Computed values

La2Au3Al4Ge (space group P-4m2) was studied in DFT (r2SCAN), where its formation energy from the elements equals -0.79 eV atom⁻¹.

Sr2ZnBi5 (space group I4mm) was studied in r2SCAN+rVV10, where its formation energy from the elements equals -0.43 eV atom⁻¹.

Y3Au4Al2 (space group C2/m) was studied in DFT (r2SCAN), where its formation energy from the elements equals -0.89 eV atom⁻¹.

Tl4IBr3 (space group Cmmm) was studied in r2SCAN+rVV10, where its formation energy from the elements equals -0.86 eV atom⁻¹.

Within r2SCAN+rVV10, C2F4 (space group P21/c) is found to have a formation energy from the elements of -1.27 eV atom⁻¹.

Within DFT (r2SCAN), Zr5Ru4Pd (space group P4/mmm) is found to have a formation energy from the elements of -0.68 eV atom⁻¹.

Na2TcO4 (space group Fd-3m) was studied in DFT (r2SCAN), where its formation energy from the elements equals -1.79 eV atom⁻¹.

SrU2S6 (space group P-31m) was studied in r2SCAN+rVV10, where its formation energy from the elements equals -1.72 eV atom⁻¹.

TlIn2SnBr5 (space group Cmc21) was studied in r2SCAN+rVV10, where its formation energy from the elements equals -0.74 eV atom⁻¹.

Ta2NbRu3 (space group Pmma) was studied in DFT (r2SCAN), where its formation energy from the elements equals -0.34 eV atom⁻¹.

Na2SrHgSb2 (space group Pmc21) was studied in r2SCAN+rVV10, where its formation energy from the elements equals -0.71 eV atom⁻¹.

ScIrPtSn (space group F-43m) was studied in DFT (r2SCAN), where its formation energy from the elements equals -0.75 eV atom⁻¹.